According to MACE-MPA-0 (machine-learned potential), KYbBr3 in Pm-3m (+0.75% biaxial strain in the (111) plane) has an average volume per atom of 37.3 A^3/atom.
According to LDA, Pb₃S₂Se in C2/c (remark: doubtful: the gap is so narrow that the bands may be inverted) has a directionally averaged hole effective mass (harmonic mean) of 0.095 m0.
At the HSE06 level, CdPb₄Se₃Te₂ in R-3m shows an average volume per atom of 29.9 A^3/atom.
At the HSE06 level, InB2N3 in P63/m (at 2 GPa) shows an electron effective mass of 0.29 m0.
According to PBEsol, Ag₂SiS₃ in Cc (same cell size and shape as Ag₂GeS₃) has a theoretical electronic band gap of 1.03 eV.
According to HSEsol, CaIn2I4 in C2/m has a theoretical electronic band gap of 2.85 eV.
At the SevenNet-l3i5 (machine-learned potential) level, K₂TeO₂F₄ in I4/m shows a bulk modulus K of 13 GPa.
According to r2SCAN+D3(BJ), O₂IF in Cc (remark: doubtful) has a directionally averaged hole effective mass (harmonic mean) of 2.364 m0.
At the HSE06 level, MnCuCs₂I₅Cl in Fmm2 (spin-parallel state) shows a total magnetic moment per atom of 0.40 μB per atom.
According to r2SCAN+SOC, Al₄Ir₆Rh₃Ag₃ in Cm (under 8 GPa) has a N(E) within ~0.4 eV of E_F of 0.761 states/eV per atom.
At the rVV10 level, PbH₃Br in Cmc2₁ shows a bulk modulus K of 14 GPa.
Measurements on PdCaBN (P4/nmm) find a = 3.774, c = 7.609 Å (tetragonal). According to r2SCAN, PdCaBN in P4/nmm has an a-axis lattice constant of 3.760 Å, a lattice constant c of 7.653 Å, a crystal density of 5.258 g/cc and a mean nearest-neighbour distance of 1.848 Å.